| Compound | Symmetry | Functional | Remark | Mixing energy relative to InHS and TlHS in the P-1 structure [meV/atom] |
|---|---|---|---|---|
| TlIn3H4S4 | P1 | SOGGA | doubtful: it includes the strain energy of another functional's geometry | -3.629 |
| Tl3InH4S4 | P1 | rVV10 | doubtful: the cell and its end members may not have kept one structure | -7.438 |